4H-silicon carbide [P63mc], S–N defect pair (S_{C}–N_{i}), 4H polytype, -1 charge state, C site with 4 Si neighbors at 1.88–1.90 Å
functional: r2SCAN meta-GGA
Bader charge of C (mean over 2 atoms 3.8 Å from the defect's centre): -2.73 e
Bader charge of C (one atom 4.1 Å from the defect's centre): -2.74 e
Bader charge of C (mean over 2 atoms 4.6 Å from the defect's centre): -2.70 e

clean Ge(100)-p(2×2) with buckled dimers, C atom (bonded to 3 H and N; one of 3 alike) of intact adsorbed NMe3, areal coverage of 0.78 per square nanometer
functional: r2SCAN on r2SCAN+rVV10 geometries
Bader charge of C (ground state): 0.23 e
Bader charge of C (with the core hole, counting its charge): -0.80 e
adsorbate's gain of Bader electrons with the core hole (which overstates the charge transfer): 0.23
range of the initial-state C 1s shifts over the like atoms (highest less lowest): 0.08 eV

Ru(0001), with a quarter layer of O in hcp hollows (2×2), C atom (in C8H20N2Si; bonded to 3 H and C; C-C 1.53 Å; one of 5 alike) of reacted SiH2(NHtBu)2 (split into C8H20N2Si (on O and Ru) and 2 × H (on Ru)), coverage 0.57 per nm²
functional: r2SCAN on r2SCAN+rVV10 geometries
remark: other products may be lower
Bader charge of C (ground state): -0.06 e
Bader charge of C (with the core hole, counting its charge): -1.11 e
adsorbate's gain of Bader electrons with the core hole (which overstates the charge transfer): 0.32
range of the initial-state C 1s shifts over the like atoms (highest less lowest): 0.68 eV

bare α-quartz SiO2(0001), closed by siloxane bridges, C atom (in C3H8N; bonded to 2 H, C and N) of the adsorbed product of the step Hf(NEtMe)4 → Hf(NEtMe)3* + NEtMe*, coverage 0.70 per nm²
functional: r2SCAN on r2SCAN+rVV10 geometries
remark: the product may have lower forms
Bader charge of C (ground state): 0.17 e
Bader charge of C (with the core hole, counting its charge): -0.78 e
adsorbate's gain of Bader electrons with the core hole (which overstates the charge transfer): 0.12

aminated monoclinic HfO2(001), with 3.8 bridging NH2 and 3.8 bridging OH per nm², C atom (in C7H5CoO2; bonded to H, 2 C and Co; one of 5 alike) of reacted CoCp(CO)2 (turned into C7H7CoNO2 (with NH2 from the slab, on Hf)), coverage 0.95 per nm²
functional: r2SCAN on r2SCAN+rVV10 geometries
remark: the surface is metastable, as it has a lower form; other products may be lower; less sure, as electrons probably drifted into a level that the hole pulls down
Bader charge of C (with the core hole, counting its charge): -1.23 e
adsorbate's gain of Bader electrons with the core hole (which overstates the charge transfer): 0.15

clean Al(111), C atom (bonded to H and 2 C; one of 2 alike) of intact adsorbed CoCp(CO)2, areal coverage of 0.91 per square nanometer
functional: r2SCAN on r2SCAN+rVV10 geometries
remark: partly dissociated, with a bond stretched by over 18%
Bader charge of C (ground state): -0.10 e
Bader charge of C (with the core hole, counting its charge): -1.24 e
adsorbate's gain of Bader electrons with the core hole (which overstates the charge transfer): 0.66
range of the initial-state C 1s shifts over the like atoms (highest less lowest): 0.22 eV

ZnO(0001) (wurtzite, hydroxylated, 5.6 bridging OH/nm²), C atom (bonded to 2 O, and to O of the surface) of intact adsorbed CO2, areal coverage of 0.92 per square nanometer
functional: r2SCAN on r2SCAN+rVV10 geometries
remark: the slab has an unscreened polarization field; a bond of the surface opens; less sure, as electrons probably drifted into a level that the hole pulls down
Bader charge of C (with the core hole, counting its charge): 0.92 e
adsorbate's gain of Bader electrons with the core hole (which overstates the charge transfer): 0.96

bare GaAs (110) substrate, C atom (bonded to 2 H, C and Al, and to Ga of the surface) of intact adsorbed AlEt3, areal coverage of 0.74 per square nanometer
functional: r2SCAN on r2SCAN+rVV10 geometries
remark: partly dissociated, with a bond stretched by over 18%
Bader charge of C (ground state): -0.53 e
Bader charge of C (with the core hole, counting its charge): -1.33 e
adsorbate's gain of Bader electrons with the core hole (which overstates the charge transfer): 0.37

clean Mo(110), C atom (bonded to 3 H and C) of intact adsorbed HNEtMe, areal coverage of 0.89 per square nanometer
functional: r2SCAN on r2SCAN+rVV10 geometries
Bader charge of C (ground state): 0.02 e
Bader charge of C (with the core hole, counting its charge): -1.12 e
adsorbate's gain of Bader electrons with the core hole (which overstates the charge transfer): 0.37

silicon (100) surface (2×1) whose dimers each carry one hydrogen atom and one OH group, with all the groups on the same side of the row, C atom (in a molecule with no bond to the surface; bonded to 3 H and C) of intact adsorbed BuNH2, areal coverage of 0.85 per square nanometer
functional: r2SCAN on r2SCAN+rVV10 geometries
remark: the surface is metastable, as it has a lower form
Bader charge of C (ground state): -0.03 e
Bader charge of C (with the core hole, counting its charge): -1.08 e
adsorbate's gain of Bader electrons with the core hole (which overstates the charge transfer): 0.05

bare MgO (100) substrate, C atom (bonded to 2 F and C, and to O of the surface) of intact adsorbed hexafluorobutadiene, areal coverage of 0.71 per square nanometer
functional: r2SCAN on r2SCAN+rVV10 geometries
remark: at best metastable, as a reacted form is lower
Bader charge of C (ground state): 1.53 e

NH2- and NH-covered beta-phase Si3N4(0001) (6.0 and 6.0 per nm², respectively), C atom (in C6H14O3V; bonded to H, O and 2 C; one of 2 alike) of the adsorbed product of the step N-H* + VO(OiPr)3 → N-VO(OiPr)2* + iPrOH, areal coverage of 0.67 per square nanometer
functional: r2SCAN on r2SCAN+rVV10 geometries
remark: the product may have lower forms
Bader charge of C (ground state): 0.52 e
Bader charge of C (with the core hole, counting its charge): -0.56 e
adsorbate's gain of Bader electrons with the core hole (which overstates the charge transfer): 0.15
range of the initial-state C 1s shifts over the like atoms (highest less lowest): 0.11 eV

bare C54-TiSi2(001), C atom (bonded to 3 H and C; one of 8 alike) of intact adsorbed Ta(NtBu)(NEt2)3, coverage 0.64 per nm²
functional: r2SCAN on r2SCAN+rVV10 geometries
remark: the thin slab distorts; the surface is metastable, as it has a lower form; partly dissociated, with a bond stretched by over 18%; at best metastable, as a reacted form is lower; a bond of the surface opens; the hole is probably overscreened in this small cell; a charge-transfer final state, so the main line may lie higher
Bader charge of C (with the core hole, counting its charge): -1.11 e
adsorbate's gain of Bader electrons with the core hole (which overstates the charge transfer): 0.56

surface-hydroxylated anatase TiO2(001) (4.7 OH_t/nm²), C atom (in C5H9N2, which has no bond to the surface; bonded to H and 2 N) of reacted 1,3-dimethylimidazol-2-ylidene (turned into C5H9N2 (with H from the slab, with no bond to the surface)), areal coverage of 0.78 per square nanometer
functional: r2SCAN on r2SCAN+rVV10 geometries
remark: the real surface's full reconstruction is left out; other products may be lower
Bader charge of C (ground state): 1.09 e
Bader charge of C (with the core hole, counting its charge): -0.15 e
adsorbate's gain of Bader electrons with the core hole (which overstates the charge transfer): 0.08

bare monoclinic-phase ZrO2 (-111) substrate, C atom (bonded to O and 2 C, and to O of the surface) of intact adsorbed acetone, areal coverage of 0.75 per square nanometer
functional: r2SCAN on r2SCAN+rVV10 geometries
remark: a bond of the surface opens
Bader charge of C (ground state): 1.05 e
Bader charge of C (with the core hole, counting its charge): -0.06 e
adsorbate's gain of Bader electrons with the core hole (which overstates the charge transfer): 0.65

clean Ta(110), C atom (in C14H17Ru; bonded to H and 2 C, and to 3 Ta of the surface) of reacted Ru(EtCp)2 (split into C14H17Ru (on Ta) and H (on Ta)), areal coverage of 0.81 per square nanometer
functional: r2SCAN on r2SCAN+rVV10 geometries
remark: other products may be lower
Bader charge of C (ground state): -0.52 e
Bader charge of C (with the core hole, counting its charge): -1.26 e
adsorbate's gain of Bader electrons with the core hole (which overstates the charge transfer): 0.81

clean (010) face of orthorhombic NiSi (Pnma, shortest axis b), C atom (bonded to 3 H and Si; one of 2 alike) of intact adsorbed SiMe2Cl2, areal coverage of 0.89 per square nanometer
functional: r2SCAN on r2SCAN+rVV10 geometries
remark: the thin slab distorts; the surface is metastable, as it has a lower form; at best metastable, as a reacted form is lower
Bader charge of C (ground state): -0.84 e
range of the initial-state C 1s shifts over the like atoms (highest less lowest): 0.23 eV

AlN(0001), with three F for every four top Al atoms, C atom (in C2H6In; bonded to 3 H and In, and to Al of the surface) of reacted InMe3 (split into C2H6In (on Al and F) and CH3 (on Al)), coverage 1.00 per nm²
functional: r2SCAN on r2SCAN+rVV10 geometries
remark: the slab has an unscreened polarization field; other products may be lower
Bader charge of C (ground state): -0.60 e
Bader charge of C (with the core hole, counting its charge): -1.34 e
adsorbate's gain of Bader electrons with the core hole (which overstates the charge transfer): 0.16

clean Pd(111), C atom (bonded to H and 2 C, and to 2 Pd of the surface) of intact adsorbed Ru(EtCp)2, areal coverage of 0.95 per square nanometer
functional: r2SCAN on r2SCAN+rVV10 geometries
remark: partly dissociated, with a bond stretched by over 18%
Bader charge of C (ground state): -0.16 e
Bader charge of C (with the core hole, counting its charge): -1.13 e
adsorbate's gain of Bader electrons with the core hole (which overstates the charge transfer): 0.91

bare hexagonal La2O3(0001), C atom (bonded to H and 2 C; one of 3 alike) of intact adsorbed pyridine, coverage 0.83 per nm²
functional: r2SCAN on r2SCAN+rVV10 geometries
remark: a little less sure, as it converged slowly
Bader charge of C (with the core hole, counting its charge): -1.27 e
adsorbate's gain of Bader electrons with the core hole (which overstates the charge transfer): 0.19

Ru2Al3 [I4/mmm], C interstitial, lowest-energy site, C coordinated by 2 Al and 4 Ru
functional: r2SCAN meta-GGA
Bader charge of C: -1.59 e
Bader volume of C: 10.1 Å³

Si0.5Ge0.5(100), with OH on each dimer's Si and H on its Ge, on alternate sides of the row, C atom (in C2H4; bonded to 2 H and C, and to Ge of the surface) of reacted C2H4 (inserted into a surface Ge-Si bond), coverage 0.82 per nm²
functional: r2SCAN on r2SCAN+rVV10 geometries
remark: one random arrangement of the alloy; other products may be lower
Bader charge of C (ground state): -0.29 e
Bader charge of C (with the core hole, counting its charge): -1.16 e
adsorbate's gain of Bader electrons with the core hole (which overstates the charge transfer): 0.55

rhodium silicide [Pnma], C_{i} migration, at the top of the highest barrier on the 3D diffusion pathway, 2 Si and 2 Rh neighboring C
functional: r2SCAN meta-GGA
Bader charge of C: -1.70 e
Bader volume of C: 11.1 Å³

diamond(100)-2×1, clean, symmetric-dimer model, surface C atom (bonded to 3 C, and to Mo of the adsorbate; level with the adsorbate-free surface's top heavy atom; one of 2 alike) beside intact adsorbed MoO2Cl2, areal coverage of 0.99 per square nanometer
functional: r2SCAN on r2SCAN+rVV10 geometries
remark: partly dissociated, with a bond stretched by over 18%
Bader charge of C (ground state): -0.21 e
Bader charge of C (with the core hole, counting its charge): -1.06 e
range of the initial-state C 1s shifts over the like atoms (highest less lowest): 0.24 eV

clean Cu(111), C atom (bonded to 3 H and C; one of 3 alike) of intact adsorbed tBuOH, areal coverage of 1.14 per square nanometer
functional: r2SCAN on r2SCAN+rVV10 geometries
Bader charge of C (ground state): 0.03 e
range of the initial-state C 1s shifts over the like atoms (highest less lowest): 0.19 eV

bare NiAl(110), C atom (bonded to H and 2 C; one of 5 alike) of intact adsorbed phenol, coverage 1.08 per nm²
functional: r2SCAN on r2SCAN+rVV10 geometries
Bader charge of C (ground state): -0.08 e
Bader charge of C (with the core hole, counting its charge): -1.25 e
adsorbate's gain of Bader electrons with the core hole (which overstates the charge transfer): 0.65
range of the initial-state C 1s shifts over the like atoms (highest less lowest): 0.25 eV

bare amorphous Al2O3, C atom (in CH3O; bonded to 3 H and O) of reacted MeOH (split into CH3O (on Al) and H (on O)), coverage 0.90 per nm²
functional: r2SCAN on r2SCAN+rVV10 geometries
remark: one small patch, and a learned potential made the glass; other products may be lower
Bader charge of C (ground state): 0.45 e
Bader charge of C (with the core hole, counting its charge): -0.57 e
adsorbate's gain of Bader electrons with the core hole (which overstates the charge transfer): 0.10

bare TiN(100), C atom (in C4H12NSi; bonded to 3 H and C; one of 3 alike) of the adsorbed product of the step SiH2(NHtBu)2 → SiH2(NHtBu)* + NHtBu*, coverage 0.86 per nm²
functional: r2SCAN on r2SCAN+rVV10 geometries
remark: the program warned about the relaxation's electronic state; the product may have lower forms
Bader charge of C (ground state): 0.05 e
range of the initial-state C 1s shifts over the like atoms (highest less lowest): 0.31 eV

bare GaN (10-10) substrate, C atom (bonded to O and 2 C, and to N of the surface) of intact adsorbed acetylacetone (enol), areal coverage of 1.01 per square nanometer
functional: r2SCAN on r2SCAN+rVV10 geometries
remark: at best metastable, as a reacted form is lower
Bader charge of C (ground state): 0.88 e
Bader charge of C (with the core hole, counting its charge): -0.18 e
adsorbate's gain of Bader electrons with the core hole (which overstates the charge transfer): 0.61

amorphous InGaZnO4 with 6.9 OH per nm², C atom (in C6H15O3Ti; bonded to H, O and 2 C; one of 2 alike) of the adsorbed product of the step O-Ti(OiPr)3* + H2O → O-Ti(OH)(OiPr)2* + iPrOH (earlier: Ti(OiPr)4 binds at O-H and loses OiPr as iPrOH), coverage 0.86 per nm²
functional: r2SCAN on r2SCAN+rVV10 geometries
remark: one small patch, and a learned potential made the glass; the surface is metastable, as it has a lower form; the product may have lower forms
Bader charge of C (ground state): 0.58 e
Bader charge of C (with the core hole, counting its charge): -0.51 e
adsorbate's gain of Bader electrons with the core hole (which overstates the charge transfer): 0.19
range of the initial-state C 1s shifts over the like atoms (highest less lowest): 0.10 eV